Simulation summary

Crystal & Symmetry & Theory & Result \\
\hline
ZrTi5Co4 & P4/mmm & DFT (r2SCAN) & unscreened Drude plasma energy 3.52 eV; lowest of the three principal unscreened plasma energies 2.82 eV; lowest-energy plasmon 16.04 eV; α$_s$ (opaque sample) 44 %; daylight transmission at 10 nm thickness 21 %; spectral width of the hyperbolic regime 0.00 eV \\
CaLaMgAl & F$\bar{4}$3m & DFT (r2SCAN) & unscreened Drude plasma energy 2.76 eV; lowest-energy plasmon 11.11 eV; negative of the ratio of the real to the imaginary part of the permittivity at 633 nm 0.06; α$_s$ (opaque sample) 41 %; daylight transmission at 10 nm thickness 19 %; average interband ε₂ between 800 and 2500 nm 30 \\